Computed values

At the r2SCAN level, La5CuPb3 in P63/mcm shows a calculated E_gap of 0.00 eV.